Calculated properties

ordered Ba0.5Sr0.5Ga2Te4 in C222 | vdW-DF3-opt2 | mixing enthalpy with respect to Cccm SrGa2Te4 and Cccm BaGa2Te4 1.378 meV per atom